Calculated properties

r²SCAN on r²SCAN+rVV10 geometries predicts that a C atom (in CH3Cl2Si; bonded to 3 H and Si) of reacted SiMeCl3 (split into CH3Cl2Si (on Rh) and Cl (on Rh)) on pristine rhodium (111) substrate (at a coverage of 1.01/nm²) (remark: other products may be lower) has a ground-state Bader charge of C of -0.75 e, a Bader charge on core-ionised C, counting the hole's positive charge of -1.41 e and an increase in the adsorbate's Bader electron population with the core hole (an overestimate of the charge transfer) of 0.75.

r²SCAN on r²SCAN+rVV10 geometries predicts that a C atom (bonded to N and 3 C) of intact adsorbed tBuNH2 on bare (110) face of RuAl (at a coverage of 1.00/nm²) (remark: the hole is probably overscreened in this small cell) has a Bader charge on core-ionised C, counting the hole's positive charge of -0.73 e and an increase in the adsorbate's Bader electron population with the core hole (an overestimate of the charge transfer) of 0.38.

r²SCAN on r²SCAN+rVV10 geometries predicts that a C atom (in C5H5Mg; bonded to H, 2 C and Mg; one of 5 alike) of reacted MgCp2 (split into C5H5Mg (on Ni) and C5H5 (on Ni and Si)) on NiSi(010) (clean surface, Pnma indexing, b = shortest axis) (at a coverage of 0.89/nm²) (remark: the thin slab distorts; the surface is metastable, as it has a lower form; other products may be lower; a charge-transfer final state, so the main line may lie higher) has a Bader charge on core-ionised C, counting the hole's positive charge of -1.28 e and an increase in the adsorbate's Bader electron population with the core hole (an overestimate of the charge transfer) of 0.48.

r²SCAN on r²SCAN+rVV10 geometries gives a C atom (bonded to 3 H and Pt; 5.4 Å above the adsorbate-free surface's top heavy atom) of intact adsorbed Pt(MeCp)Me3 on Ir(111)-(2×2) with 0.25 ML of O in fcc sites (at a coverage of 0.98/nm²) a ground-state Bader charge of C of -0.05 e.